Crystal & Functional & Remark & Result \\
\hline
the reaction TiF* + H* → Ti* + HF* on N/Ti-terminated TiN(100) & harmonic transition-state theory on optB88-vdW//rev-vdW-DF2 & the same calculation in rev-vdW-DF2 missed its lab check on barriers; a structure isn't fully relaxed; freeing the products takes more than this barrier; a reactant or product has no intact minimum & log10 of the forward rate constant in s⁻¹ at 200 °C, per site at unit coverages -10.4; log10 of the forward rate constant in s⁻¹ at 300 °C, per site at unit coverages -6.3; log10 of the forward rate constant in s⁻¹ at 400 °C, per site at unit coverages -3.4 \\
F⁺ fragment ion production via e⁻ + AsOF → AsO + F⁺ + 2e⁻ in the gas phase & B2GP-PLYP-D3(BJ)//ωB97X-D3(BJ) & not checked against measurements & minimum energy thermochemically required for the reaction at 0 K 22.14 eV \\